Simulation summary

tetragonal Cd5Hg3Te8 (cadmium mercury telluride) [P-4], neutral cadmium vacancy defect (VCd) (site 2 of 4), 32-atom cell, from the pure elements by DFT-r2SCAN → defect formation energy 2.69 eV
tetragonal Pd4Te (palladium telluride) [P-42_1c], (110) slab, 3.8 Å film by HISS → work function φ 5.03 eV
monoclinic ZrS2I2 [C2/m], two-dimensional structure, 1 layer by r²SCAN+D3(BJ) → ionization potential 6.35 eV
orthorhombic Sr-Pd-In compound SrPdIn(001) surface [Pnma], 12.7 Å film by DFT-PBEsol → calculated band gap E_g 0.00 eV
rhombohedral Co2LiIO6 [R3] by DFT-PBEsol → cell parameter a 5.133 angstrom, c-axis length 12.71 angstrom, crystal density 5.974 g/cm³, mean nearest-neighbor separation 1.933 angstrom, average nearest-neighbor distance around Co (CN = 6) 1.912 angstrom
orthorhombic Nb-Mo-Pd compound NbMoPd4 [Pmmm] by DFT-PBEsol → mean density of states in a window of roughly ±0.2 eV centred on E_F 0.640 states/eV per atom
rhombohedral CsCaI3 (cesium calcium iodide) [R-3c], (10-10) slab, 10.0 Å film by DFT-HSE06 → surface energy γ 0.15 J m⁻²
Mg2CdO3 [Cc], (010) surface, 5.0 Å film by DFT-HSE06 → calculated band gap E_g 3.24 eV
anti-CdI2-type Ti2O, boron incorporated on the oxygen sublattice (BO), 1 in 9 by DFT-HSE06 → mean density of states in a window of roughly ±0.4 eV centred on E_F 0.284 states/eV per atom
PbAt2 [P63mc] by r²SCAN+rVV10 → V/N 44.6 Å³ per atom
MgLa2HfO6, (11-20) film, about 11 Å thick, with S for the outermost O by DFT-r2SCAN → ionization potential 7.27 eV
tetragonal Ru-Zn-Cd compound RuZn4Cd2 [I4/mmm] by DFT-r2SCAN → crystal density 8.272 g/cm³, mean nearest-neighbor separation 2.745 angstrom, cell parameter a 5.489 angstrom, c-axis length 7.827 angstrom, average nearest-neighbor distance around Zn (CN = 10) 2.751 angstrom, average nearest-neighbor distance around Cd (CN = 10) 2.754 angstrom
CaAuZn3 [I4mm], (100) surface, 8.1 Å film by HSE03 (remark: doubtful: it includes the strain energy of another functional's geometry) → surface energy γ 0.84 J m⁻²
tetragonal CeAgAs2 (cerium silver arsenide) [P4/nmm], neutral cerium vacancy defect (VCe), 32-atom cell by DFT-PBEsol (remark: doubtful) → M_tot per cell 0.000 Bohr magnetons
monoclinic RuSeTe(010) surface [P2_1/c], 12.3 Å film by DFT-r2SCAN → electron affinity (EA) 4.63 eV
tetragonal SrRhCoSi2 (strontium rhodium cobalt silicide) [I-4m2], germanium incorporated on the silicon sublattice (GeSi), 1 in 10 by DFT-r2SCAN → mean density of states in a window of roughly ±0.4 eV centred on E_F 0.387 states/eV per atom
Ba2P [Fd-3m], (110) surface, 11.6 Å film by r²SCAN+D3(BJ)-ATM+SOC → surface energy γ 0.56 J m⁻²
cubic Ti-Co compound TiCo [Pm-3m], tungsten incorporated on the cobalt sublattice (WCo), 1 in 16 by DFT-r2SCAN (remark: doubtful) → M_tot per cell 12.13 Bohr magnetons
trigonal RhSrO6At [P312], neutral strontium self-interstitial (Sr_i), 27-atom cell, from the pure elements by BEEF-vdW → defect formation energy -2.94 eV
wurtzite-derived orthorhombic SnZnN2(010) surface [Pna2_1], 10.1 Å film by DFT-HSE06 → ionization potential 6.05 eV
orthorhombic BaCaZnSb2 (barium calcium zinc antimonide) [Cmc2_1], neutral antisite zinc on the calcium sublattice (ZnCa), 30-atom cell, from the pure elements by DFT-r2SCAN → defect formation energy 2.75 eV
rhombohedral Ba-Ca-Zn-Ga compound BaCa2Zn2Ga2 [R-3m] by PET-MAD-S 1.6 (machine-learned potential) → E_f -0.42 eV atom⁻¹
Sr2N2Cl [C2/c], (010) surface, 4.1 Å film by DFT-r2SCAN → surface energy γ 0.75 J m⁻²
orthorhombic Zr-Pd-In compound ZrPdIn2(001) surface [Cmcm], 6.9 Å film by HISS → work function φ 4.08 eV